Computed values

According to MS2, cubic MnV₂O₄ in Fd3̄m, cubic has a bulk modulus of 174 GPa.